Simulation summary

Within DFT (LDA), MnFe2Si [Fm-3m] (+1% biaxial strain in the (001) plane) is found to have a mL (most magnetic element) of 0.019 Bohr magnetons, an energy difference ΔE with respect to the unstrained lattice of 0.343 meV atom⁻¹ and a mean in-plane stress (negative in compression) of 1.384 GPa.
tetragonal CoPd2Zn [P4mm, No. 99] was studied in DFT (LDA), where its mL (most magnetic element) equals 0.088 Bohr magnetons.
tetragonal Co2Ag3Al3 [P4/mmm, No. 123] was studied in r2SCAN+rVV10 (remark: doubtful), where its mL (most magnetic element) equals 0.038 Bohr magnetons.
Within optPBE-vdW, tetragonal FeNiLi2 [P4mm, No. 99] is found to have a mL (most magnetic element) of 0.084 Bohr magnetons.
orthorhombic FeCoPtPd [Pmmm, No. 47] (using the FeCoPtNi cell parameters) was studied in DFT (LDA), where its mL (most magnetic element) equals 0.083 Bohr magnetons.
Within WC, tetragonal Rh2CoBi [I4/mmm, No. 139] is found to have a mL (most magnetic element) of 0.165 Bohr magnetons.
tetragonal CoIr3 [I4/mmm, No. 139] (using the CoPt3 cell parameters) was studied in DFT-r2SCAN (remark: doubtful), where its mL (most magnetic element) equals 0.042 Bohr magnetons.
Co3Ga [Pm-3m] (+2% biaxial strain in the (001) plane) was studied in WC, where its mL (most magnetic element) equals 0.097 Bohr magnetons.
MnRhNiAl [Pmmm] (on the lattice of MnRhNiGa) was studied in DFT-PBEsol, where its mL (most magnetic element) equals 0.016 Bohr magnetons.
Within DFT (LDA), tetragonal CaCrRh2 [P4/mmm, No. 123] is found to have a mL (most magnetic element) of 0.027 Bohr magnetons.
Within DFT-PBEsol, B2 NiMn [Pm-3m, No. 221] is found to have a mL (most magnetic element) of 0.010 Bohr magnetons.
Within rVV10, tetragonal Mn2CoGe [P4/mmm, No. 123] (biaxially strained by +1.5% in the (001) plane) is found to have a mL (most magnetic element) of 0.017 Bohr magnetons, an energy difference ΔE with respect to the unstrained lattice of 4.461 meV atom⁻¹ and a mean in-plane stress (negative in compression) of 3.736 GPa.
orthorhombic CoPt3 [Cmmm, No. 65] was studied in DFT-r2SCAN, where its mL (most magnetic element) equals 0.080 Bohr magnetons, its Poisson's ratio (Voigt–Reuss–Hill average) equals 0.319, its polycrystalline longitudinal sound velocity equals 4.532 km s⁻¹, its transverse sound velocity vt of the polycrystalline aggregate equals 2.336 km s⁻¹ and its Debye characteristic temperature from elastic data equals 319.0 K.
hexagonal WCo3 [P-6m2, No. 187] was studied in DFT-r2SCAN (remark: doubtful), where its mL (most magnetic element) equals 0.114 Bohr magnetons.
Within DFT (LDA), TaMn2Ga [P4/mmm] (+3.6% biaxial strain in the (001) plane, other dimensions held) is found to have a mL (most magnetic element) of 0.061 Bohr magnetons, an energy difference ΔE with respect to the unstrained lattice of 47.65 meV atom⁻¹ and a mean in-plane stress (negative in compression) of 15.87 GPa.
Within DFT (LDA), tetragonal FeRh4AuGa2 [P4/mmm, No. 123] is found to have a mL (most magnetic element) of 0.072 Bohr magnetons, a Poisson's ratio (Voigt–Reuss–Hill average) of 0.367, a polycrystalline longitudinal sound velocity of 5.115 km s⁻¹, a transverse sound velocity vt of the polycrystalline aggregate of 2.342 km s⁻¹ and a Debye characteristic temperature from elastic data of 330.2 K.
tetragonal BaYMn4P4 [P4/mmm, No. 123] (at 1.5 GPa) was studied in DFT-r2SCAN (remark: doubtful), where its mL (most magnetic element) equals 0.023 Bohr magnetons.
tetragonal MnPt2PdCo2 [P4mm, No. 99] was studied in rVV10, where its mL (most magnetic element) equals 0.014 Bohr magnetons, its Poisson's ratio (Voigt–Reuss–Hill average) equals 0.309, its polycrystalline longitudinal sound velocity equals 4.260 km s⁻¹, its transverse sound velocity vt of the polycrystalline aggregate equals 2.241 km s⁻¹ and its Debye characteristic temperature from elastic data equals 310.0 K.
Within rVV10, MnCo3 [P-6m2] (on the lattice of WCo3) is found to have a mL (most magnetic element) of 0.004 Bohr magnetons.
Within DFT-r2SCAN, HfFe4Al8 [I4/mmm] (remark: doubtful) is found to have a mL (most magnetic element) of 0.050 Bohr magnetons.
tetragonal VMn2Si [P4/mmm, No. 123] was studied in DFT-PBEsol, where its mL (most magnetic element) equals 0.011 Bohr magnetons.
cubic NbMoRuCo [F-43m, No. 216] (+2.4% axial strain along [111] at fixed cross-section) was studied in DFT-PBEsol, where its mL (most magnetic element) equals 0.065 Bohr magnetons, its energy difference ΔE with respect to the unstrained lattice equals 6.484 meV atom⁻¹ and its uniaxial stress (+ tensile, − compressive) equals 5.540 GPa.
Within DFT-r2SCAN, cubic Fe5Al3 [Im-3m, No. 229] (+2% equibiaxial strain in (001), other strain components zero) (remark: doubtful) is found to have a mL (most magnetic element) of 0.058 Bohr magnetons, an energy difference ΔE with respect to the unstrained lattice of 6.537 meV atom⁻¹ and a mean in-plane stress (negative in compression) of 4.646 GPa.
Within DFT-PBEsol, tetragonal FeRh2Ag [P4/mmm, No. 123] (remark: not the ground state) is found to have a mL (most magnetic element) of 0.046 Bohr magnetons.